SiH2I2 on NiSi(111), Ni/Si-terminated, precovered with EtCp at 1.9 nm⁻², 1.54 nm² cell | r2SCAN+rVV10//rev-vdW-DF2 (remark: the same calculation in rev-vdW-DF2 missed its lab check on clean surfaces) | E_ad (negative = bound) -1.15 eV
layered hexagonal (held flat) AlN with Be on 12.5% of the cation sites and Ge on 12.5% of the cation sites, stress-free, one quasi-random Al36Be6Ge6N48 cell | r2SCAN+rVV10 | Al effective coordination number 4.4 | mean interatomic distance from Al to its bonded neighbors 1.926 angstrom | Ge effective coordination number 4.3 | mean interatomic distance from Ge to its bonded neighbors 1.896 angstrom | Be effective coordination number 3.4 | mean interatomic distance from Be to its bonded neighbors 1.814 angstrom
interstitial N at the coherent interface of C54 TiSi2(001) with O-terminated α-quartz SiO2(0001), one solute atom per 0.59 nm², matched at 1:1 surface cells, rotated by 0.1°, SiO2 strained by -2.9% and -3.4%, with a the shortest axis and c the longest | r2SCAN (remark: this method missed its lab check; an idealized interface, with no sites tried inside the SiO2; the host has moments that may be an artifact; the conductor would break within itself first; the fracture surfaces are metastable; the bare oxygen-rich face may have a lower form) | Rice-Wang strengthening energy per solute atom (positive = strengthening, negative = embrittling), solute remaining on the TiSi2 surface -0.14 eV | change in interfacial work of separation ΔW_sep per area, solute on the TiSi2 side after fracture -0.04 J/m2
amorphous SiO2 with 4.1 Si-CH3 per nm², surface Si atom (bonded to 2 O and C, and to O of the adsorbate; 0.1 Å below the adsorbate-free surface's top heavy atom) beside intact adsorbed OH, coverage 0.69 per nm² | PBEsol ΔSCF on r2SCAN+rVV10 geometries (remark: its lab check passed, but had no case like this; one small patch, and a learned potential made the glass; at best metastable, as a reacted form is lower; a bond of the surface opens) | BE(Si 2p3/2) relative to E_vac of the surface prior to adsorption (single-line experimental calibration) 107.02 eV | Si 2p3/2 CLS relative to the substrate component -0.82 eV
MgO in No. 225, V_Mg–Li_Mg center, charge -1, spin 1, about C2v symmetry, nucleus: O with 6 Mg at 2.08 to 2.14 Å, 2.93 Å from the atom with the most spin, mean of 4 alike | HSE06 | ¹⁷O HFC principal value A_ii (lowest in magnitude) 1.10 MHz | ¹⁷O principal hyperfine coupling constant (middle by magnitude) 1.13 MHz | ¹⁷O A-tensor eigenvalue of largest magnitude -5.09 MHz | core contribution to the ¹⁷O Fermi contact term 1.60 MHz
monoclinic ZrO2 in P21/c, Fe on Zr's site, net spin 5 μB at charge -1 and 4 μB at charge -2 | r2SCAN (remark: from an extrapolated curve; such barriers missed their lab check, and real ones can be far lower) | classical thermal barrier for electron capture from the 1D configuration-coordinate model, starting charge state -1 0.04 eV
Cu6 cluster adsorbed on clean GaAs(110), lowest form found, unreacted with the surface | rev-vdW-DF2 (remark: the same calculation in r2SCAN+rVV10 missed its lab check; an atom lies within the surface; includes a change of depth between the clusters; a larger cell may hold a lower, longer shape; rests on an intact structure that is metastable against reacting with the surface) | fragmentation energy, N → 4 + 2 atoms, both fragments adsorbed 0.31 eV | fragmentation energy, N → 3 + 3 atoms, both fragments adsorbed 1.00 eV
Sc in place of one Co atom 1.9 Å below the ferromagnetic Co(0001) surface | r2SCAN+rVV10 on rescaled rev-vdW-DF2 geometries (remark: the same calculation in rev-vdW-DF2 missed its lab check on pure metals) | Sc-on-Co substitutional formation energy E_form with chemical potentials from the elemental solids (Co ferromagnetic) 0.48 eV | segregation energy relative to the equivalent site 4.0 Å below the surface (negative if this site is favored) -0.07 eV
HfO2 in No. 29, Si_Hf–N_O center, charge 0, spin 1/2, on the O site with 3 Hf at a mean 2.10 Å, about C1 symmetry, nucleus: Hf with 6 O at 2.11 to 2.29 Å and 1 N at 2.29 Å, 2.29 Å from the atom with the most spin | DD-PBE0 on HSE06 geometries (remark: this charge is never the stable one; the electron may be partly the host's own; the isotropic part lacks core polarization) | ¹⁷⁷Hf Fermi contact hyperfine interaction -22.5 MHz | ¹⁷⁷Hf anisotropic hyperfine parameter b (A∥ = a + 2b) -0.61 MHz
thermal MoO2Br2/SiH3CH3 ALD of MoSi2 on tetragonal MoSi2(110) with Mo/Si termination, doses: 10 Pa for 2 s then 100 Pa for 10 s, with 5 s purges | a mean-field microkinetic model on RPBE//rev-vdW-DF2 (worse than guessing on published processes) (remark: this model missed its lab check; saturation is unsure, as dense layers rebuild the surface; no growth of MoSi2, with solid C favoured; that may be false, as this functional puts deposition too far uphill) | net Mo atom uptake per ALD cycle at 200 °C 0.00 atoms/nm² | net Si atom uptake per ALD cycle at 200 °C 0.00 atoms/nm²
bare Ni(111) surface, O atom (in ClMoO2; bonded to Mo, and to Ni of the surface) of reacted MoO2Cl2 (split into ClMoO2 (on Ni) and Cl (on Ni)), coverage 1.20 per nm² | PBEsol ΔSCF on r2SCAN+rVV10 geometries (remark: not checked against measurements; other products may be lower) | O 1s binding energy shift relative to O bonded to Mo in gas-phase MoO2Cl2 (work function of the adsorbate-free surface added) -2.91 eV
β-Si3N4(0001) with 6.0 NH2 and 6.0 NH per nm², band of the antisymmetric deformation of CH3 bonded to O (4 modes per cell) at the reacting site after the step N-H* + SiPh(OMe)3 → N-SiPh(OMe)2* + MeOH, 1.5 nm² cell | r2SCAN+rVV10 (remark: such values missed their lab check in r2SCAN+rVV10; the product may have lower forms) | lower end of the band's harmonic frequency range 1479 cm⁻¹ | position of the band's highest-lying mode in the harmonic approximation 1496 cm⁻¹
Si at the coincidence interface of Cu(111) with Ta-terminated rock-salt TaN(111), one solute atom per 0.72 nm², matched at 13:9 surface cells, rotated by 13.9°, TaN strained by -2.3% and -2.3% | PBEsol (remark: the same calculation in r2SCAN missed its lab check; an idealized interface, with no sites tried inside the TaN; the partner has distorted; the conductor would break within itself first) | Rice-Wang strengthening energy per solute atom (positive = strengthening, negative = embrittling), solute remaining on the TaN surface 0.25 eV
TaN in No. 187, Fe diffusion via vacancies, on Ta's site, paired with a vacancy of Ta | r2SCAN (remark: not checked against measurements) | binding energy of the solute–vacancy pair (positive values mean binding) 0.41 eV
hexagonal 2H-MoSe2 (P63/mmc) with Mo sites 4.17% occupied by Re (6.7×10²⁰ dopants/cm³), bulk layered crystal, periodic array of neutral dopants, at the undoped r2SCAN+rVV10 lattice, no spin-orbit coupling | HSE06 on r2SCAN+rVV10 geometries (remark: not checked against measurements; unreliable, as the coarse k-mesh may polarize the carriers falsely) | magnetic moment per dopant atom 0.23 μ_B | local magnetic moment of Re -0.02 μ_B | magnetization on the sites adjacent to Re -0.01 μ_B
OH/H-terminated GaN(10-10) surface, with one OH atop every topmost Ga and one H atop every topmost N, recoil ejection of OH from the surface, kick along the outward normal to the group OH as a whole, which has 1 O-Ga bond to the surface and whose O lies 0.48 Å below the highest atom, 0.99 nm² cell at 0 K, one trajectory after a recoil of 5.243 eV | r2SCAN molecular dynamics | net restoring force F acting on the recoiling OH at 7.28 fs 3.26 eV/Å | net restoring force F acting on the recoiling OH at 15.85 fs 2.67 eV/Å | net restoring force F acting on the recoiling OH at 26.35 fs 1.53 eV/Å | net restoring force F acting on the recoiling OH at 39.85 fs 0.83 eV/Å | net restoring force F acting on the recoiling OH at 57.85 fs 0.45 eV/Å | net restoring force F acting on the recoiling OH at 78.85 fs 0.24 eV/Å